Simulation summary

| Compound | System | Method | Remark | Result |
|---|---|---|---|---|
| thermal ALD of Mo on Mo(110) using Mo(C₆H₆)₂ and (CH₃)₃CNH₂ | doses: 10 Pa for 2 s then 100 Pa for 10 s, with 5 s purges | a mean-field microkinetic model on RPBE//rev-vdW-DF2 (worse than guessing on published processes) | this model missed its lab check; the model has no sink for the precursor's carbon, so any that stays limits growth; self-limited growth, with solid Mo2C favoured; growth that counts as self-limited may still rise with the dose | net Mo growth per cycle (200 °C) 3.6 atoms/nm² |
| thermal atomic layer deposition of MoSi₂ from MoF₆, followed by Si₂Cl₆ and then H₂, on the Si-terminated (112) surface of tetragonal MoSi₂ | doses: 10 Pa for 2 s then 100 Pa for 10 s then 100 Pa for 10 s, with 5 s purges | a mean-field microkinetic model on rev-vdW-DF2 (worse than guessing on published processes) | this model missed its lab check; saturation is unsure, as dense layers rebuild the surface; no growth of MoSi2; that may be false, as this functional puts deposition too far uphill; the cycles swing, perhaps falsely, and their mean is taken | net Mo growth per cycle (200 °C) -0.0055 atoms/nm²; net Si growth per cycle (200 °C) -0.015 atoms/nm² |
| thermal ALD of Mo3Si on Si-terminated Mo3Si(110) from MoCl5, then SiH2I2 | doses: 10 Pa for 2 s then 100 Pa for 10 s, with 5 s purges | a mean-field microkinetic model on r2SCAN+rVV10//rev-vdW-DF2 (worse than guessing on published processes) | this model missed its lab check; some by-products' volatility is assumed; no growth of Mo3Si; that may be false, as this functional puts deposition too far uphill; the amount may depend on the film's assumed reach | net Mo growth per cycle (100 °C) 0.00 atoms/nm²; net Si growth per cycle (100 °C) 0.00 atoms/nm²; net Mo growth per cycle (200 °C) 0.00 atoms/nm²; net Si growth per cycle (200 °C) 0.00 atoms/nm² |